{"formula": "C_O with an additional H near the a-SiO₂/a-InGaZnO₄ interface, model 2", "case": "1.7 Å into the amorphous SiO2 from interface 1", "xc": "DFT-r2SCAN", "remark": "one site in one model; includes a wider rearrangement of the stack; an unsure charge correction; the passivant doesn't stay bonded at the defect; not checked against measurements", "E_bind of H (isolated-atom reference, positive = stable against loss of the atom), same charge +4 with and without the atom [eV]": 2.75, "E_bind of H (isolated-atom reference, positive = stable against loss of the atom), same charge +3 with and without the atom [eV]": 2.89}
{"formula": "N on O's site with added H near the interface of amorphous HfO2 on amorphous In3GaZn2O8", "case": "6.4 Å into the amorphous In3GaZn2O8 from interface 1", "xc": "HISS", "remark": "one site in one model; includes a wider rearrangement of the stack; the passivant doesn't stay bonded at the defect; its depth differs with its charge; not checked against measurements", "E_bind of H (isolated-atom reference, positive = stable against loss of the atom), same charge +3 with and without the atom [eV]": 4.10}
{"formula": "C on O's site with added H near the interface of amorphous Al2O3 on amorphous InGaZnO4", "case": "1.2 Å into the amorphous InGaZnO4 from interface 1", "xc": "DFT-HSE06", "remark": "one site in one model; includes a wider rearrangement of the stack; the passivant doesn't stay bonded at the defect; its depth differs with its charge; not checked against measurements", "energy required to remove the H atom to a free atom, with the Fermi level at the CBM of amorphous InGaZnO₄ [eV]": 3.16}
{"formula": "substitutional N on an O site with added H near the amorphous Al₂O₃/amorphous InGaZn₄O₇ interface", "case": "2.2 Å into the amorphous InGaZn4O7 from interface 1", "xc": "HISS", "remark": "one site in one model; includes a wider rearrangement of the stack; the passivant doesn't stay bonded at the defect; an unsure charge correction; not checked against measurements", "E_bind of H (isolated-atom reference, positive = stable against loss of the atom), same charge +4 with and without the atom [eV]": 3.07}
{"formula": "substitutional N on an O site with added H near the amorphous Al₂O₃/amorphous InGa₃Zn₂O₈ interface", "case": "2.5 Å into the amorphous InGa3Zn2O8 from interface 1", "xc": "DFT-r2SCAN", "remark": "one site in one model; includes a wider rearrangement of the stack; an unsure charge correction; the passivant doesn't stay bonded at the defect; not checked against measurements", "E_bind of H (isolated-atom reference, positive = stable against loss of the atom), same charge +5 with and without the atom [eV]": 3.59, "E_bind of H (isolated-atom reference, positive = stable against loss of the atom), same charge +4 with and without the atom [eV]": 4.52, "E_bind of H (isolated-atom reference, positive = stable against loss of the atom), same charge +3 with and without the atom [eV]": 4.03, "E_bind of H (isolated-atom reference, positive = stable against loss of the atom), same charge +2 with and without the atom [eV]": 3.52, "binding energy E_b referenced to an isolated H atom, positive for a bound state, for the Fermi level at the valence band maximum of amorphous InGa₃Zn₂O₈ [eV]": 4.61, "detachment energy of hydrogen as a free atom when the Fermi level lies at midgap of amorphous InGa₃Zn₂O₈ [eV]": 3.76}
{"formula": "Si on Ga's site with added H near the interface of Si3N4 on the polar faces of Al0.25Ga0.75N", "case": "3.2 Å into the Al0.25Ga0.75N from interface 1, the metal face, (0001), of Al0.25Ga0.75N against Si3N4", "xc": "DFT-HSE06", "remark": "one site in one model; the passivant doesn't stay bonded at the defect; not checked against measurements", "hydrogen binding energy referenced to the free atom (Fermi energy at the Al₀.₂₅Ga₀.₇₅N valence-band maximum, positive if favourable) [eV]": 3.45, "binding energy relative to an isolated H atom with the Fermi level at midgap of Al₀.₂₅Ga₀.₇₅N (positive = bound) [eV]": 1.59}
{"formula": "As on Ga's site with added H near the interface of Al2O3 on cation-terminated In0.5Ga0.5As(001)", "case": "0.6 Å into the In0.5Ga0.5As from interface 1, the upper cation-terminated (001) face of In0.5Ga0.5As against Al2O3", "xc": "HISS", "remark": "one site in one model; the passivant doesn't stay bonded at the defect; not checked against measurements", "E_bind of H (isolated-atom reference, positive = stable against loss of the atom), same charge +2 with and without the atom [eV]": 1.55, "E_bind of H (isolated-atom reference, positive = stable against loss of the atom), same charge 0 with and without the atom [eV]": 2.04, "hydrogen binding energy referenced to the free atom (Fermi energy at the In₀.₅Ga₀.₅As valence-band maximum, positive if favourable) [eV]": 2.07}
{"formula": "V_O with added H near the a-La₂O₃/a-SiO₂ interface", "case": "1.6 Å into the amorphous SiO2 from interface 1", "xc": "DFT-r2SCAN", "remark": "one site in one model; the defect moves or rebonds away from this site; the passivant doesn't stay bonded at the defect; an unsure charge correction; its depth differs with its charge; not checked against measurements", "binding energy E_b referenced to an isolated H atom, positive for a bound state, for the Fermi level at the valence band maximum of amorphous La₂O₃ [eV]": 5.22, "detachment energy of hydrogen as a free atom when the Fermi level lies at midgap of amorphous La₂O₃ [eV]": 3.36}
{"formula": "B_Si–H complex near the SiO₂/Si(001) interface (model 2)", "case": "0.6 Å into the amorphous SiO2 from interface 1", "xc": "DFT-HSE06", "remark": "one site in one model; not checked against measurements", "E_bind of H (isolated-atom reference, positive = stable against loss of the atom), same charge +1 with and without the atom [eV]": 1.32, "E_bind of H (isolated-atom reference, positive = stable against loss of the atom), same charge 0 with and without the atom [eV]": 3.07, "binding energy relative to an isolated H atom with the Fermi level at the Si valence band maximum (positive = bound) [eV]": 2.80, "binding energy E_b with respect to a free H atom (E_F at Si mid-gap, E_b > 0 if bound) [eV]": 3.07, "E_b vs. free H atom (E_F = E_C of Si, positive if bound) [eV]": 2.88}
{"formula": "Si on Ga's site with added H near the interface of Al2O3 on GaN(0001)", "case": "3.5 Å into the GaN from interface 1, the Ga face, (0001), of GaN against Al2O3", "xc": "DFT-r2SCAN", "remark": "one site in one model; not checked against measurements", "H binding energy relative to the gas-phase atom (positive when bound, electron chemical potential at the GaN CBM) [eV]": 1.06}
{"formula": "N vacancy complexed with H near the interface of coherently strained Al₀.₂₅Ga₀.₇₅N on GaN(0001)", "case": "1.0 Å into the Al0.25Ga0.75N from interface 1, the Ga face, (0001), of GaN against Al0.25Ga0.75N", "xc": "HISS", "remark": "one site in one model; not checked against measurements", "E_bind of H (isolated-atom reference, positive = stable against loss of the atom), same charge +1 with and without the atom [eV]": 1.26, "E_bind of H (isolated-atom reference, positive = stable against loss of the atom), same charge 0 with and without the atom [eV]": 2.31, "H binding energy relative to the gas-phase atom (positive when bound, electron chemical potential at the GaN CBM) [eV]": 1.96}
{"formula": "oxygen-vacancy–hydrogen complex near the interface of a-Al₂O₃-capped β-Ga₂O₃(2̄01)", "case": "3.1 Å into the amorphous Al2O3 from interface 1", "xc": "DFT-HSE06", "remark": "one site in one model; a lower structure may be missing; not checked against measurements", "binding energy (positive if bound) relative to a free H atom (Fermi level at the CBM of β-Ga2O3) [eV]": 2.91}
{"formula": "Si on Ga's site with added H near the interface of amorphous SiO2 on β-Ga2O3(-201)", "case": "2.5 Å into the β-Ga2O3 from interface 1", "xc": "DFT-r2SCAN", "remark": "one site in one model; its depth differs with its charge; not checked against measurements", "binding energy (positive if bound) relative to a free H atom (Fermi level at the VBM of β-Ga2O3) [eV]": 4.75, "binding energy (positive if bound) relative to a free H atom (Fermi level at mid-gap of β-Ga2O3) [eV]": 3.24, "binding energy (positive if bound) relative to a free H atom (Fermi level at the CBM of β-Ga2O3) [eV]": 1.73}